Calculated properties

Compound, Symmetry, Case, Method, Magnetic moment [μB/atom]
Fe3CoPtNi, P3m1, -1.5% biaxial strain in the (0001) plane, LDA, 1.41